First-principles data

HSE06 on r2SCAN+rVV10 geometries run on polar orthorhombic (Pca21) Hf0.5Zr0.5O2, (111) film at +3% biaxial strain, one quasi-random Hf16Zr16O64 cell (remark: not checked against measurements) finished: theoretical electronic band gap = 5.64 eV
DFT (PBEsol) run on Ge-alloyed polar Pca2₁ ZrO2 with Ge on 6.25% of cation sites, Zr30Ge2O64 SQS supercell, one configuration, matched to the polar phase's (001) plane at -3% biaxial strain, own lowest-energy orientation (remark: not checked against measurements) finished: theoretical electronic band gap (counting any defect levels) = 3.69 eV
r2SCAN meta-GGA run on monoclinic (P21/c) ZrO2 with In on 6.25% of the cation sites and Nb on 6.25% of the cation sites, stress-free, one quasi-random Zr28In2Nb2O64 cell (remark: not checked against measurements) finished: theoretical electronic band gap (counting any defect levels) = 3.52 eV
HSE06 on r2SCAN+rVV10 geometries run on polar orthorhombic (Pca21) ZrO2 with Y on 12.5% of the cation sites and Ta on 12.5% of the cation sites, stress-free, one quasi-random Zr24Y4Ta4O64 cell, uniform polarization reversal with oxygen crossing the cation planes, through Pbcm finished: theoretical electronic band gap (at the transition state) = 5.07 eV
HSE06 on r2SCAN+rVV10 geometries run on (21-30)-oriented 180° domain wall in BN with the wurtzite structure, IDB*-type boundary kinked every 2½ cells, advancing by displacement of its kinks (remark: not checked against measurements; small changes of the gap are unreliable) finished: theoretical electronic band gap (of a single domain, on the supercell's k-mesh) = 6.57 eV, theoretical electronic band gap (with the walls, on the supercell's k-mesh) = 6.61 eV, ΔE_VBM relative to a single domain = -0.01 eV, CBM shift with respect to the single domain = 0.03 eV
DFT-LDA run on HfO2:(In,Ta) in the polar Pca2₁ phase, on 3.12% and 3.12% of cation sites respectively, zero external stress, random alloy modelled by one Hf30InTaO64 SQS (remark: not checked against measurements) finished: theoretical electronic band gap (counting any defect levels) = 3.71 eV
r2SCAN+rVV10 run on tetragonal (P42/nmc) HfO2 with Ce on 6.25% of the cation sites, clamped to the polar phase's (001) plane at -3% biaxial strain, in its own lowest orientation, one quasi-random Hf30Ce2O64 cell (remark: not checked against measurements) finished: theoretical electronic band gap (counting any defect levels) = 2.73 eV
HSE06 on r2SCAN+rVV10 geometries run on polar orthorhombic (Pca21) ZrO2 with Gd on 6.25% of the cation sites and Nb on 6.25% of the cation sites, stress-free, one quasi-random Zr28Gd2Nb2O64 cell, uniform polarization reversal with the polar and spacer layers swapping roles (remark: 4f levels left out) finished: theoretical electronic band gap (at the transition state) = 4.73 eV
HSE06 on r2SCAN+rVV10 geometries run on polar orthorhombic (Pca21) Hf0.5Zr0.5O2 with Ce on 6.25% of the cation sites, (111) film at 0% biaxial strain, one quasi-random Hf15Zr15Ce2O64 cell, lowest unconstrained path found for polarization reversal in 32 formula units finished: theoretical electronic band gap (at the transition state) = 4.10 eV
DD-PBE0 on r2SCAN+rVV10 geometries run on anatase cell of 16 TiO2 units with 2 Ga and 1 Mo occupying Ti positions, most stable of the configurations tested, unstressed P-4m2 structure (remark: not checked against measurements) finished: theoretical electronic band gap = 3.66 eV
HSE06 on r2SCAN+rVV10 geometries run on Hf0.5Zr0.5O2 (polar orthorhombic Pca2₁) doped with Al on 6.25% of the cation sublattice and charge-balanced by vacancies on 1.56% of O sites, (001) thin film, 0% epitaxial strain, one Hf15Zr15Al2O63 SQS supercell, lowest unconstrained path found for ferroelectric switching of 32 f.u. (remark: the saddle is unconfirmed) finished: theoretical electronic band gap (at the transition state) = 5.20 eV
HSE06 on r2SCAN+rVV10 geometries run on antipolar orthorhombic (Pbca) ZrO2 with Zn on 9.38% of the cation sites and compensating vacancies on 4.69% of the O sites, stress-free, one quasi-random Zr29Zn3O61 cell (remark: not checked against measurements) finished: theoretical electronic band gap (counting any defect levels) = 5.03 eV